Relaxed structures from a DFT study of As on Ga's site next to B on Ga's site in GaAs (F-43m)

They can include metastable forms, forms that only their symmetry keeps from distorting, and reference structures, such as a clean host or a free molecule. Many lattices were held, and may come from another functional. Learned potentials proposed many of the starting structures, and made any amorphous part.

A supercell with the defect (109 As, 1 B and 106 Ga atoms, charge +2), relaxed in r2SCAN:
216
Lattice="0 0 -17.0037 17.0042 0 0 0 -17.0043 0" pbc="T T T"
Ga 11.335 -11.335 -16.996
Ga 8.478 -8.478 -17.001
Ga 5.608 -5.608 -16.982
As 0.056 -0.056 -16.997
Ga 14.159 -14.159 -16.946
B 2.843 -2.843 -16.946
As 1.588 -4.109 -15.741
As 4.108 -1.588 -15.741
As 1.431 -15.585 -15.569
As 7.046 -15.631 -15.596
As 12.734 -15.586 -15.585
As 4.243 -12.765 -15.583
As 9.906 -12.761 -15.591
As 15.586 -12.734 -15.585
As 1.419 -9.915 -15.586
As 7.08 -9.921 -15.589
As 12.761 -9.906 -15.591
As 4.252 -7.087 -15.587
As 9.921 -7.08 -15.589
As 15.631 -7.046 -15.596
As 7.087 -4.252 -15.587
As 12.765 -4.243 -15.583
As 9.915 -1.419 -15.586
As 15.585 -1.431 -15.569
Ga 5.67 -14.186 -14.176
Ga 11.318 -14.157 -14.157
Ga 2.833 -11.332 -14.174
Ga 8.499 -11.335 -14.17
Ga 14.157 -11.318 -14.157
Ga 0.006 -8.49 -14.171
Ga 5.673 -8.504 -14.167
Ga 11.336 -8.498 -14.17
Ga 8.504 -5.673 -14.167
Ga 14.186 -5.67 -14.176
Ga 2.86 -5.625 -14.212
Ga 0.122 -2.852 -14.202
Ga 5.625 -2.86 -14.212
Ga 11.332 -2.833 -14.174
Ga 2.852 -0.122 -14.202
Ga 8.49 -0.005 -14.171
Ga 14.147 -16.946 -14.143
Ga 16.946 -14.147 -14.143
As 4.231 -15.625 -12.804
As 9.911 -15.592 -12.755
As 1.423 -12.764 -12.764
As 7.079 -12.759 -12.758
As 12.749 -12.749 -12.751
As 4.25 -9.92 -12.756
As 9.918 -9.918 -12.755
As 15.592 -9.911 -12.755
As 7.087 -7.087 -12.753
As 12.759 -7.079 -12.758
As 1.427 -7.047 -12.792
As 9.92 -4.25 -12.756
As 15.625 -4.231 -12.804
As 7.047 -1.427 -12.792
As 12.764 -1.423 -12.764
As 15.584 -15.584 -12.729
As 4.255 -4.255 -12.748
As 1.423 -1.423 -12.728
Ga 2.833 -14.196 -11.353
Ga 2.836 -8.482 -11.356
Ga 8.482 -2.836 -11.356
Ga 14.196 -2.833 -11.352
Ga 11.336 -17.002 -11.34
Ga 8.498 -14.171 -11.334
Ga 14.155 -14.155 -11.318
Ga 5.667 -11.338 -11.336
Ga 11.332 -11.331 -11.332
Ga 17.002 -11.337 -11.34
Ga 8.503 -8.503 -11.333
Ga 14.171 -8.498 -11.334
Ga 0.012 -5.661 -11.35
Ga 5.675 -5.675 -11.33
Ga 11.338 -5.667 -11.336
Ga 2.85 -2.85 -11.318
Ga 0.001 -0.001 -11.315
Ga 5.661 -0.012 -11.35
As 1.42 -15.588 -9.916
As 7.077 -15.593 -9.928
As 12.75 -15.589 -9.916
As 4.246 -12.763 -9.931
As 9.917 -12.754 -9.919
As 15.589 -12.75 -9.916
As 1.421 -9.914 -9.933
As 7.083 -9.92 -9.919
As 12.754 -9.917 -9.919
As 4.251 -7.085 -9.919
As 9.92 -7.083 -9.919
As 15.592 -7.077 -9.927
As 1.418 -4.254 -9.916
As 7.085 -4.251 -9.919
As 12.763 -4.246 -9.93
As 4.254 -1.418 -9.916
As 9.914 -1.421 -9.933
As 15.588 -1.419 -9.916
Ga 0.003 -14.168 -8.5
Ga 5.669 -14.17 -8.507
Ga 11.333 -14.17 -8.5
Ga 2.837 -11.333 -8.504
Ga 8.501 -11.335 -8.502
Ga 14.17 -11.333 -8.5
Ga 0.005 -8.503 -8.506
Ga 5.668 -8.502 -8.499
Ga 11.335 -8.501 -8.502
Ga 2.837 -5.671 -8.499
Ga 8.502 -5.668 -8.499
Ga 14.17 -5.669 -8.506
Ga 0.003 -2.838 -8.501
Ga 5.671 -2.837 -8.499
Ga 11.333 -2.837 -8.504
Ga 2.839 -0.003 -8.501
Ga 8.503 -0.005 -8.506
Ga 14.168 -0.003 -8.5
As 4.252 -15.589 -7.087
As 9.921 -15.589 -7.083
As 15.59 -15.59 -7.085
As 1.421 -12.759 -7.08
As 7.084 -12.752 -7.087
As 12.754 -12.753 -7.084
As 4.247 -9.908 -7.076
As 9.918 -9.918 -7.085
As 15.589 -9.921 -7.083
As 1.418 -7.083 -7.082
As 7.081 -7.081 -7.08
As 12.752 -7.084 -7.087
As 4.252 -4.252 -7.083
As 15.589 -4.252 -7.086
As 9.908 -4.247 -7.076
As 1.419 -1.419 -7.087
As 7.083 -1.418 -7.082
As 12.759 -1.421 -7.08
Ga 5.671 -16.999 -5.67
Ga 2.848 -14.178 -5.662
Ga 8.504 -14.168 -5.672
Ga 14.173 -14.173 -5.673
Ga 0.009 -11.338 -5.666
Ga 5.67 -11.33 -5.671
Ga 11.335 -11.335 -5.669
Ga 8.501 -8.501 -5.668
Ga 14.169 -8.504 -5.672
Ga 5.665 -5.665 -5.654
Ga 11.33 -5.67 -5.671
Ga 16.999 -5.67 -5.67
Ga 2.834 -2.834 -5.674
Ga 14.178 -2.847 -5.662
Ga 0.005 -0.004 -5.677
Ga 11.339 -0.009 -5.666
Ga 2.837 -8.477 -5.646
Ga 8.477 -2.837 -5.646
As 7.088 -15.587 -4.254
As 4.253 -12.752 -4.252
As 9.919 -12.752 -4.25
As 1.418 -9.915 -4.25
As 12.752 -9.919 -4.25
As 15.587 -7.087 -4.254
As 12.752 -4.253 -4.252
As 9.915 -1.418 -4.25
As 1.43 -15.625 -4.235
As 12.764 -15.586 -4.241
As 15.586 -12.764 -4.241
As 7.081 -9.913 -4.247
As 9.913 -7.081 -4.247
As 4.24 -7.04 -4.207
As 1.423 -4.249 -4.248
As 7.04 -4.24 -4.207
As 4.249 -1.423 -4.248
As 15.625 -1.43 -4.235
Ga 0.061 -14.158 -2.856
Ga 14.158 -0.061 -2.856
Ga 5.684 -14.158 -2.848
Ga 11.33 -14.173 -2.831
Ga 2.848 -11.322 -2.844
Ga 8.502 -11.331 -2.833
Ga 14.173 -11.33 -2.831
Ga 0 -8.501 -2.838
Ga 5.666 -8.488 -2.83
Ga 11.331 -8.502 -2.833
Ga 8.488 -5.666 -2.83
Ga 14.158 -5.684 -2.847
Ga 2.82 -5.614 -2.77
Ga 0.004 -2.877 -2.81
Ga 5.614 -2.82 -2.77
Ga 11.322 -2.848 -2.844
Ga 2.877 -0.004 -2.81
Ga 8.501 0 -2.838
As 4.271 -15.587 -1.419
As 9.913 -15.588 -1.417
As 15.6 -15.6 -1.426
As 7.085 -12.753 -1.416
As 12.765 -12.765 -1.42
As 1.42 -12.736 -1.419
As 4.253 -9.916 -1.416
As 9.911 -9.911 -1.414
As 15.588 -9.913 -1.417
As 1.418 -7.088 -1.416
As 12.753 -7.085 -1.416
As 7.038 -7.038 -1.407
As 9.916 -4.253 -1.416
As 15.587 -4.271 -1.419
As 7.088 -1.418 -1.417
As 12.736 -1.42 -1.419
As 4.071 -4.071 -1.258
As 1.611 -1.611 -1.291
Ga 2.857 -14.151 -0.054
Ga 14.151 -2.857 -0.053
Ga 8.477 -14.192 0.001
Ga 0.003 -11.317 0
Ga 5.664 -11.339 -0.005
Ga 2.838 -8.502 0
Ga 14.192 -8.477 0.001
Ga 11.339 -5.663 -0.005
Ga 0.065 -5.624 -0.008
Ga 8.502 -2.838 0
Ga 5.624 -0.065 -0.008
Ga 11.317 -0.003 0
